Computed values

transition-state theory on CCSD(T)//PBE0-D3(BJ) gives the gas-phase reaction Sc(OEt)3 + H2O → Sc(OH)(OEt)2 + EtOH (remark: not checked against measurements; the saddle lies below the separated products; the reactants first form a complex; the barrier from the reactants' complex may be much higher) a log10 of the rate per molecule in s⁻¹ under 100 Pa of the co-reactant (200 °C) of 6.7. transition-state theory on ωB97M-V//PBE0-D3(BJ) predicts that the gas-phase reaction Ag(iPr-amd) + H2O → Ag(OH) + HiPr-amd (iPr-amd: N,N'-diisopropylacetamidinato) (remark: not checked against measurements; the saddle lies below the separated products; the reactants first form a complex; the barrier from the reactants' complex may be much higher) has a log10 of the rate per molecule in s⁻¹ under 100 Pa of the co-reactant (200 °C) of 2.4. transition-state theory on PBE0-D3(BJ) gives the gas-phase reaction SiMe3(NMe2) + HF → SiMe3F + HNMe2 (remark: not checked against measurements; the barrier from the reactants' complex may be much higher) a log10 of the rate per molecule in s⁻¹ under 100 Pa of the co-reactant (200 °C) of 0.5, a log10 of the rate per molecule in s⁻¹ under 100 Pa of the co-reactant (300 °C) of 0.7 and a log10 of the rate per molecule in s⁻¹ under 100 Pa of the co-reactant (400 °C) of 0.9. transition-state theory on ωB97M(2)//PBE0-D3(BJ) predicts that the gas-phase reaction TaMe5 + NH3 → TaMe4(NH2) + CH4 (remark: not checked against measurements; the barrier from the reactants' complex may be much higher) has a log10 of the rate per molecule in s⁻¹ under 100 Pa of the co-reactant (200 °C) of -2.5, a log10 of the rate per molecule in s⁻¹ under 100 Pa of the co-reactant (300 °C) of -1.7 and a log10 of the rate per molecule in s⁻¹ under 100 Pa of the co-reactant (400 °C) of -1.1. transition-state theory on ωB97M(2)//PBE0-D3(BJ) gives the gas-phase reaction Ga(Me-amd)3 + H2O → Ga(OH)(Me-amd)2 + HMe-amd (Me-amd: N,N'-dimethylacetamidinato) (remark: not checked against measurements; the saddle lies below the separated products; the reactants first form a complex; the barrier from the reactants' complex may be much higher) a log10 of the rate per molecule in s⁻¹ under 100 Pa of the co-reactant (200 °C) of 5.5, a log10 of the rate per molecule in s⁻¹ under 100 Pa of the co-reactant (300 °C) of 4.7 and a log10 of the rate per molecule in s⁻¹ under 100 Pa of the co-reactant (400 °C) of 4.2.